formula  symmetry  case  method  remark  result
ordered CdS₀.₂Te₀.₂Se₀.₆  Cm  -  PET-MAD-S 1.6 (machine-learned potential)  doubtful: the cell and its end members may not have kept one structure  energy relative to the composition-weighted average of Cd₅STe₄ and Cd₅SSe₄ in their C2/m forms 8.314 meV/atom
NbWMoSe6  Cm  Bi substituting for Se (site 3 of 6), 1 in 18  HSE06+D3(BJ)  doubtful: it includes the strain energy of another functional's geometry  ΔE_sub 2.2 eV
BaYZn₂Ge₂  -  (112̄0) thin film, about 8 Å thick (on the ordered crystal's own axes), with Hg for the outermost Zn  HSE06  -  D(E) averaged from about 0.2 eV below to about 0.2 eV above E_F 0.496 states/eV per atom
ZnSnSbBi(112̄0) slab  R3m  6.8 Å film  r²SCAN  -  WF 4.8 eV